Computed values

formula & symmetry & theory & result \\
\hline
Ba2Rh3Bi4 & Fmmm & r2SCAN+rVV10 & N(E_F) including spin-orbit coupling 0.52 per eV per atom \\
alpha-Pt₁₂Si₅ & - & DFT (r2SCAN) & N(E_F) including spin-orbit coupling 0.32 per eV per atom; cohesive energy per atom with spin-orbit coupling (SOC) 5.57 eV atom⁻¹ \\
Pd₆InBi & P4/mmm, No. 123 & DFT (r2SCAN) & N(E_F) including spin-orbit coupling 0.16 per eV per atom \\
Sc₂AuGa₂ & P4/mbm, No. 127 & DFT (r2SCAN) & N(E_F) including spin-orbit coupling 0.50 per eV per atom \\
Y₄Rh₇Bi₆ & Im-3m, No. 229 & DFT (r2SCAN) & N(E_F) including spin-orbit coupling 0.49 per eV per atom \\
GdCoSnH2 & P63/mmc & DFT (r2SCAN) & N(E_F) including spin-orbit coupling 0.42 per eV per atom \\
ThCoSn & P-62m, No. 189 & DFT (r2SCAN) & N(E_F) including spin-orbit coupling 0.28 per eV per atom \\
BaCaAu & Pbca, No. 61 & DFT (r2SCAN) & N(E_F) including spin-orbit coupling 0.79 per eV per atom \\
UCo2Si2 & I4/mmm & DFT (r2SCAN) & N(E_F) including spin-orbit coupling 0.65 per eV per atom \\
BaRh₃Pb₆ & Cmcm, No. 63 & DFT (r2SCAN) & N(E_F) including spin-orbit coupling 0.42 per eV per atom \\
Tl2AgCuCl6 & I4/mmm & r2SCAN+rVV10 & N(E_F) including spin-orbit coupling 0.21 per eV per atom \\
Zr6AuGa & Pm-3 & DFT (r2SCAN) & N(E_F) including spin-orbit coupling 0.93 per eV per atom \\
PbMnO3 & Pm-3m & r2SCAN+U & N(E_F) including spin-orbit coupling 0.34 per eV per atom \\
LaAgHg & P-6m2 & DFT (r2SCAN) & N(E_F) including spin-orbit coupling 0.49 per eV per atom \\
ZrTi₂SnC & P4/mmm, No. 123 & DFT (r2SCAN) & N(E_F) including spin-orbit coupling 0.36 per eV per atom \\
Pd₂BiTe & P-6m2, No. 187 & DFT (r2SCAN) & N(E_F) including spin-orbit coupling 0.50 per eV per atom \\